Ca3Zn4As4 (space group Immm, No. 71) by PBEsol -> electronic DOS in a window of about ±0.4 eV centered on the Fermi energy 0.195 states/eV per atom
HfZr3Ti2N6 (space group Cm, No. 8), under biaxial strain of -0.5% in the (001) plane by RPBE -> electronic DOS in a window of about ±0.4 eV centered on the Fermi energy 0.371 states/eV per atom
HfNbV2O8 (space group C2/m, No. 12) by RPBE (remark: doubtful) -> electronic DOS in a window of about ±0.4 eV centered on the Fermi energy 0.490 states/eV per atom, spin polarisation near the Fermi level 99.21 %
Ti2NbN3 (space group Cmcm, No. 63) by LDA -> electronic DOS in a window of about ±0.4 eV centered on the Fermi energy 0.405 states/eV per atom
WMoN2 (space group Cc, No. 9) by PBE -> electronic DOS in a window of about ±0.4 eV centered on the Fermi energy 0.392 states/eV per atom
SiC (space group Pmm2, No. 25), under biaxial strain of +3% in the (100) plane by LDA -> electronic DOS in a window of about ±0.4 eV centered on the Fermi energy 0.149 states/eV per atom
Sn2Si4C5Ge (space group Pm, No. 6), uniaxial strain ε = -0.5% along [100] by LDA -> electronic DOS in a window of about ±0.4 eV centered on the Fermi energy 0.082 states/eV per atom
Ga6AlAs3Sb4 (space group R3m) by PBE -> electronic DOS in a window of about ±0.4 eV centered on the Fermi energy 0.054 states/eV per atom
BiTaC2 (space group P3m1, No. 156) by PBE+D3(BJ) -> electronic DOS in a window of about ±0.4 eV centered on the Fermi energy 0.337 states/eV per atom
WTi2VO8 (space group C222), +3.6% uniaxial strain along [010] by PBEsol -> electronic DOS in a window of about ±0.4 eV centered on the Fermi energy 0.542 states/eV per atom, spin polarisation near the Fermi level 52.79 %, largest single-site spin moment (m_max) 1.672 μB, strain energy 1.301 meV atom⁻¹, uniaxial normal stress (compression negative) 1.267 GPa
W2Mo2SeTe7 (space group Pm, No. 6), under biaxial strain of -2% in the (001) plane by PBE+D3(BJ) -> electronic DOS in a window of about ±0.4 eV centered on the Fermi energy 0.300 states/eV per atom, strain energy 8.874 meV atom⁻¹, average in-plane stress (σ_xx + σ_yy)/2 (tensile > 0) -3.158 GPa
Ti4S7Te (space group Pm), +1% biaxial strain in the (001) plane by PBE+D3(BJ) (remark: doubtful) -> electronic DOS in a window of about ±0.4 eV centered on the Fermi energy 0.466 states/eV per atom
TiTaC2 (space group P2/m, No. 10), +1.5% [001] uniaxial strain, lateral dimensions fixed by PBE -> electronic DOS in a window of about ±0.4 eV centered on the Fermi energy 0.296 states/eV per atom
MnFe3Ni12 (space group P4/mmm), -0.8% biaxial strain in the (001) plane by PBEsol -> electronic DOS in a window of about ±0.4 eV centered on the Fermi energy 0.842 states/eV per atom, spin polarisation near the Fermi level -37.85 %, largest single-site spin moment (m_max) 3.098 μB, strain energy 1.338 meV atom⁻¹, average in-plane stress (σ_xx + σ_yy)/2 (tensile > 0) -2.479 GPa
Ti6SeS5 (space group P-6m2, No. 187), under biaxial strain of +1.5% in the (0001) plane by r²SCAN+rVV10 -> electronic DOS in a window of about ±0.4 eV centered on the Fermi energy 0.611 states/eV per atom
Lu2Ru3Fe3Si4 (space group P2/m) by PBEsol -> electronic DOS in a window of about ±0.4 eV centered on the Fermi energy 0.788 states/eV per atom, spin polarisation near the Fermi level -34.14 %, largest single-site spin moment (m_max) 1.403 μB